Simulation summary

Formula & Symmetry & Functional & Result \\
\hline
ZnLi$_2$Br$_4$ & #31 & r²SCAN+rVV10, for one domain at 0 K & size of the longitudinal piezoelectric coefficient d along c 11.5 pC/N \\
defect chalcopyrite Al$_2$CdSe$_4$ & - & r²SCAN, for one domain at 0 K & size of the longitudinal piezoelectric coefficient d along c 0.0 pC/N \\
LiGeBr$_3$ & #62 & a symmetry test for piezoelectricity & size of the longitudinal piezoelectric coefficient d along c 0.0 pC/N; largest coupling of a longitudinal thickness vibration 0.0 %; largest longitudinal piezoelectric strain coefficient 0.0 pC/N; largest longitudinal piezoelectric stress coefficient 0.00 C/m²; largest transverse coefficient e31,f of a clamped film 0.00 C/m²; largest longitudinal piezoelectric voltage coefficient 0 mV m/N \\
BeSrRbF$_5$ & #156 & r²SCAN, for one domain at 0 K & size of the longitudinal piezoelectric coefficient d along c 1.2 pC/N \\
Mg$_2$NF & #51 & a symmetry test for piezoelectricity & size of the longitudinal piezoelectric coefficient d along c 0.0 pC/N; largest coupling k² of a plate's longitudinal thickness vibration 0.0 %; largest longitudinal piezoelectric strain coefficient 0.0 pC/N; largest longitudinal piezoelectric stress coefficient e 0.00 C/m²; largest longitudinal piezoelectric voltage coefficient g 0 mV m/N; hydrostatic piezoelectric coefficient 0.0 pC/N \\
ScCuTe$_2$ & #156 & r²SCAN, for one domain at 0 K & size of the longitudinal piezoelectric coefficient d along c 2.0 pC/N \\
RuYLiH$_6$ & #216 & r²SCAN, for one domain at 0 K & size of the longitudinal piezoelectric coefficient d along c 0.0 pC/N \\
CuBiNa$_2$Cl$_6$ & #146 & r²SCAN+rVV10, for one domain at 0 K & size of the longitudinal piezoelectric coefficient d along c 17.3 pC/N \\
Cs$_2$W$_3$O$_{12}$Te & #173 & r²SCAN, for one domain at 0 K & size of the longitudinal piezoelectric coefficient d along c 23.2 pC/N \\
wurtzite LiF & #186 & PBEsol, for one domain at 0 K & size of the longitudinal piezoelectric coefficient d along c 31.2 pC/N \\
RhO$_2$H & #31 & r²SCAN, for one domain at 0 K & size of the longitudinal piezoelectric coefficient d along c 0.8 pC/N \\
VNbO$_5$ & #75 & r²SCAN, for one domain at 0 K & size of the longitudinal piezoelectric coefficient d along c 22.9 pC/N \\
Ga$_2$O$_3$ & #9 & PBEsol, for one domain at 0 K & size of the longitudinal piezoelectric coefficient d along c 8.9 pC/N \\
SrBi$_2$O$_6$Te & #36 & r²SCAN, for one domain at 0 K & size of the longitudinal piezoelectric coefficient d along c 4.7 pC/N \\
wurtzite MgSe & - & r²SCAN+rVV10, for one domain at 0 K & size of the longitudinal piezoelectric coefficient d along c 11.1 pC/N \\
rock-salt MgS & - & a symmetry test for piezoelectricity & size of the longitudinal piezoelectric coefficient d along c 0.0 pC/N; largest coupling of a longitudinal thickness vibration 0.0 %; largest longitudinal piezoelectric strain coefficient 0.0 pC/N; largest longitudinal piezoelectric stress coefficient 0.00 C/m²; largest transverse coefficient e31,f of a clamped film 0.00 C/m²; largest longitudinal piezoelectric voltage coefficient 0 mV m/N \\